DFT results

## m-ZrO2, nearest-neighbor Ga_Zr–N_O pair, charge +1, spin 1/2, on the O site with 3 Zr at a mean 2.09 Å, about C1 symmetry, nucleus: N with 1 O at 1.38 Å, 1 Ga at 1.93 Å and 2 Zr at 2.23 to 2.95 Å, part of the defect and with the most spin
PBEsol on HSE06 geometries results
remark: this charge is never the stable one
isotropic hyperfine parameter A_iso of ¹⁴N: 22.3 MHz
nitrogen-14 anisotropic hyperfine parameter (A∥ − a)/2: 36.8 MHz
¹⁴N nuclear quadrupole coupling constant: -5.06 MHz
Voronoi spin population of the atom: 0.713 electrons

## GaInZnO4 (No. 160), point defect Ir_In, ordered model, q = 0, defect density 1e20 cm⁻³, orientational average
PBEsol (partly with r²SCAN force constants) + T-matrix and Boltzmann transport results
remark: the same calculation in r2SCAN missed its lab check; the real, disordered material conducts heat much less well
200 K lattice thermal conductivity: 36.3 W/m-K
400 K lattice thermal conductivity: 15.2 W/m-K
600 K lattice thermal conductivity: 9.69 W/m-K

## HfZrO4 (Pc), Pt on Hf's site, polar orthorhombic phase, Hf and Zr in alternate (001) planes, charge -1, spin 1/2, about C1 symmetry, nucleus: O with 1 Pt at 2.07 Å, 1 Hf at 2.17 Å and 2 Zr at 2.18 to 2.27 Å, 2.07 Å from the atom with the most spin
HSE06 results
net p-electron spin within the atom's projector augmented-wave sphere: 0.012 electrons

## Al2O3/GaN(0001) stack, Al atom (bonded to 4 O at 1.76 to 1.84 Å; 3.2 Å from the defect's centre; 4.8 Å into the amorphous Al2O3 from the interface at the Ga face (0001) of GaN) at interstitial H (charge +1; 2.6 Å into the amorphous Al2O3 from the interface at the Ga face (0001) of GaN) in a stack
PBEsol ΔSCF on HSE06 geometries results
remark: atoms' shifts narrowly missed their lab check; one small model of the interface; the glass has partly ordered; the frozen core made Al's shifts 12% off in test molecules
E_B − ⟨E_B⟩ for Al 2p (average taken inside the amorphous Al2O3 without the defect): 0.66 eV
initial-state Al 2p CLS vs. the mean line of the defect-free a-Al2O3 interior: 0.63 eV
screening contribution to the Al 2p binding-energy shift with respect to the average inside the a-Al2O3 without the defect: 0.03 eV

## gas-phase protolysis TiCpCl3 + CH3OH → Ti(CH3O)Cl3 + CpH
PW6B95-D3(BJ)//ωB97X-D3(BJ) results
remark: the same calculation in ωB97M-V missed its lab check on transition metals' reaction enthalpies
heat of reaction ΔH at 298 K: 20.5 kJ/mol

## TiSi2(001) (Strukturbericht C54, clean surface), F atom (bonded to C) of intact adsorbed CF, surface concentration Γ = 0.64 nm⁻²
PBEsol ΔSCF on r²SCAN+rVV10 geometries results
remark: its lab check passed, but had no case like this; the thin slab distorts; the surface is metastable, as it has a lower form; at best metastable, as a reacted form is lower
F 1s binding energy (referenced to the Fermi level, calibrated to one measured line): 685.51 eV

## fourth intermediate in the aqueous cleavage of the Si-N bond of Si(OH)2-NH in the ring Si(OH)2NH(SiH2NH) (a cluster model of silicon nitride) by water (helped by H3PO4), 3 further explicit waters, etchant at 1 mol/L, associative path; at this point: adduct
ωB97M-V/SMD//B3LYP-D4 results
WBI(Si–N_leaving): 0.40
intrinsic atomic orbital partial charge on the central silicon atom: 1.80 e
intrinsic atomic orbital (IAO) charge of the departing nitrogen: -0.95 e

## IrF6 adsorbed on Ir(111) precovered with 4.8 C2H5 per nm², 1.03 nm² cell
r²SCAN+rVV10//rev-vdW-DF2 results
remark: the same calculation in rev-vdW-DF2 missed its lab check on clean surfaces
adsorption energy E_ads (negative = bound): -3.18 eV
ΔΔE_ads vs. clean surface (positive = weaker binding): -0.27 eV